First-principles data

Crystal, Symmetry, Functional, Formation energy [eV/atom]
Al3InP4, P-43m, PBEsol, -0.48